First-principles data

At the GGA-PBEsol level, TiW2Nb3C3 (space group R3, rhombohedral) shows an elastic constant C33 of 477.0 GPa, an elastic constant C44 of 103.2 GPa, a Poisson's ratio (Hill average) of 0.282, a longitudinal speed of sound in a polycrystal of 6.449 km/s, a transverse speed of sound in a polycrystal of 3.555 km/s and an elastic Debye temperature of 501.1 K.